First-principles data

| crystal | symmetry | case | method | remark | result |
|---|---|---|---|---|---|
| trivalent Ge center back-bonded to two Ge atoms and one O atom near the Ge(001)/HfO2 interface | - | 0.4 Å into the Ge from interface 2, the lower (001) face of Ge against HfO2, total charge 0, reaction: Ge• + H2O → Ge-OH + H | HISS | one path at one site in one model; the released atom ends up bonded, not free; may include a change elsewhere in the stack; not checked against measurements | formation energy of the final state from the neutral dangling bond and gas-phase H2O 0.49 eV |
| 4H-SiC | P63mc, #186 | nearest-neighbor Sc_{Si}–Sc_{Si} pair, 4H polytype, charge -1, spin 1/2, on the quasi-cubic site of Si and the quasi-cubic site of Si, about C1 symmetry, nucleus: C with 4 Si at 1.89 to 1.92 Å, 3.04 Å from the atom with the most spin | PBEsol on HSE06 geometries | - | isotropic HFCC for ¹³C 1.67 MHz; ¹³C anisotropic hyperfine parameter b (A∥ = a + 2b) 4.55 MHz; local spin population from Voronoi analysis 0.042 electrons |
| the second transition state in the aqueous cleavage of the Si-N bond of SiF3-NHSi(CH3)3 (a cluster model of SiCN) by HF2⁻ | - | 3 further explicit waters, etchant at 1 mol/L, associative path; at this point: 2 H transfers | ωB97M-V/SMD//B3LYP-D4 | - | Wiberg index of the scissile Si–N bond to the leaving group 0.66; central Si atomic charge (IAO) 2.02 e; net atomic charge of the leaving N from IAO population analysis -1.08 e |
| NO-covered Al/Ru-terminated RuAl(110) | - | A = 1.01 nm² | rev-vdW-DF2 | not checked against measurements; at best metastable in rev-vdW-DF2 | mean adsorption energy per adsorbate at 9.9 per nm² (negative values mean binding) -2.48 eV; mean adsorption energy per adsorbate at 15.8 per nm² (negative values mean binding) -1.71 eV |
| hydroxylated (101) face of α-cristobalite SiO2 with 4.9 OH nm⁻² present as single silanols | - | band of the antisymmetric C-H stretch of CH3 bonded to C (6 modes per cell) at the reacting site after the step O-HfCl3* + tBuOH → O-HfCl2(OtBu)* + HCl (earlier: HfCl4 binds at O-H and loses Cl as HCl), simulation cell of 1.6 nm² | r²SCAN+rVV10 | such values missed their lab check in r2SCAN+rVV10; the product may have lower forms | harmonic wave number of the lowest-energy mode in the band 3072 1/cm; highest harmonic normal-mode frequency within the band 3113 1/cm |
| SnSSe on HfSe2 with the Se plane at the interface (Se-Sn-S upward), AbC CbA stacking | - | stacking written from the bottom layer up, anion sites capitalized, lattice mismatch fully accommodated by strain | rev-vdW-DF2 | not checked against measurements; sensitive to the choice of valence shells | relative stacking energy (AbC AcB set to zero) 78.33 meV per unit cell; interlayer distance between facing atomic planes 3.660 Å |
| monoclinic HfO2 | P21/c | Sc on Hf's site next to Y on Hf's site, in its lowest form at each charge | DFT (r2SCAN) | not checked against measurements | relaxation volume of the defect with charge 0 8.8 Å³; formation energy sensitivity to equibiaxial tensile strain in the (001) plane for the defect with charge 0, ∂E_form/∂ε -141 meV/%; strain coefficient of the formation energy for uniaxial stress along [100], tension positive, charge state q = 0 -81 meV/% |
| BAs | F-43m, #216 | Y solute atom at an B lattice site, coherent TB on (111),, rotational twin, q = 0, referenced to the corresponding bulk site | r²SCAN (VASP) | not checked against measurements | relative defect energy ΔE at a hexagonal (h) site 1.1 Å from the fault mid-plane towards the anion-polar face 0.014 eV; site energy at 1.7 Å from the fault center toward the cation face (cubic stacking) -0.233 eV; site energy at 3.8 Å from the fault center toward the anion face (cubic stacking) 0.146 eV; site energy at 4.5 Å from the fault center toward the cation face (cubic stacking) 0.028 eV; site energy at 6.6 Å from the fault center toward the anion face (cubic stacking) 0.007 eV |
| beta-Si3N4 | - | nearest-neighbor Ge_{Si}–Mg_{Si} pair, charge -1, spin 1/2, about Cs symmetry, nucleus: Si with 4 N at 1.73 to 1.74 Å, 3.31 Å from the atom with the most spin, mean of 2 alike | hybrid DFT (HSE06) | the isotropic part lacks core polarization | ²⁹Si A-tensor principal component of least magnitude 1.87 MHz; intermediate-magnitude principal value of the ²⁹Si hyperfine tensor 3.53 MHz; silicon-29 hyperfine interaction along the principal axis of strongest coupling 3.65 MHz |
| alpha-Al2O3 | - | Pt_{Al}, charge -2, spin 1/2, about C1 symmetry, nucleus: Pt with 3 O at 2.01 to 2.12 Å, part of the defect and with the most spin | DD-PBE0 on HSE06 geometries | transition-metal guests' couplings missed their lab check; this charge is never the stable one; much of the isotropic part may be the PAW potential's error; the orbital term is left out, and may be large | ¹⁹⁵Pt isotropic hyperfine constant 144 MHz |
| a-In-Ga-O (cation ratio In:Ga = 1:2) | - | O atom (bonded to 1 In and 2 Ga; 1.99 Å from the defect) at interstitial H (charge -1; as a hydroxyl; nearest metals Ga at 2.5 Å, Ga at 2.6 Å, In at 2.7 Å, In at 3.2 Å and Ga at 3.2 Å) | HSE06 on r²SCAN geometries | such values missed their lab check; a learned potential made the glass; metals trap two of the electrons, and in HSE06 such forms are almost never as stable as charge +1 | NQCC C_Q for ¹⁷O -5.12 MHz |
| anatase TiO2 with 1 Er for Ti and 1 interstitial H in 16 formula units | - | lowest arrangement found, stress-free, space group Pm, the ideal anatase cell's axes a ≤ b | r²SCAN+rVV10 | this method missed its lab check | polar soft-mode frequency ω_SM along a 245 1/cm; soft-mode frequency along the b axis 235 1/cm; soft-mode wavenumber along c 323 1/cm; fraction of the a-axis ionic permittivity due to the soft mode 0.52; soft-mode dielectric strength normalised to the sum over all polar phonons (E ∥ b) 0.11; fractional soft-mode contribution to ε_ion along c 0.18 |
| C | Fd-3m, #227 | nearest-neighbor Ge_{C}–O_{C} pair, charge -1, C1 symmetry, local vibrational mode: the only one, mainly a stretch of C-O | DFT (r2SCAN) | - | harm. freq. 1464 1/cm; harmonic vibrational frequency with ¹⁸O substituted for ¹⁶O at the defect O atom 1434 1/cm; harmonic LVM frequency ω with ¹³C instead of ¹²C at one C neighbor 1.30 Å from the defect O atom 1436 1/cm |
| W on Hf's site near the interface of monoclinic HfO2(001) on amorphous SiO2 | - | 1.1 Å into the monoclinic HfO2 from interface 2, at a site bonded to 7 O | hybrid DFT (HSE06) | one site in one model; this method missed its lab check; includes rebonding | ε_opt(-1→0) above the m-HfO2 VBM 3.89 eV; structural relaxation energy after vertical charging, q = -1 to q = 0 1.24 eV; ΔQ = (Σ m_i ΔR_i²)^½ between charge states 0 and -1 5.4 amu^½ Å |
| bare θ-TaN(0001), ending in Ta | - | O atom (in C3H7O; bonded to C, and to 3 Ta of the surface) of reacted iPrOH (split into C3H7O (on Ta) and H (on Ta)), adsorbate coverage of 1.12 per nm² | r²SCAN on r²SCAN+rVV10 geometries | the surface is metastable, as it has a lower form; other products may be lower | net Bader charge of the oxygen atom in the ground state -1.23 e; Bader atomic charge q(O) in the core-hole final state, hole charge counted -0.77 e; extra electrons in the adsorbate's Bader volumes with the core hole relative to the ground state (overestimate of charge transfer) 0.43 |
| gaseous Si(OH)2(OMe) | - | name: dihydroxo(methoxo)silicon | binary-encounter-Bethe (BEB) theory on Hartree-Fock orbitals with an ωB97M-V threshold | this method missed its lab check | maximum total EI cross section 10.2 Å² |